crystal; symmetry; system; theory; V_0 (LDA) [Å^3/atom]; LDA formation energy [eV per atom]
Zr2Ti2GaC3; P63/mmc; compare: mixture; DFT-LDA; 12.93; -0.850